Simulation summary

Task: estimate the DFT-PBEsol result for a neutral Mo vacancy in Mo3S3I in R-3, no. 148 (supercell of 28 atoms).
Answer: density of states N(E) averaged over approximately EF ± 0.4 eV 0.451 states/eV per atom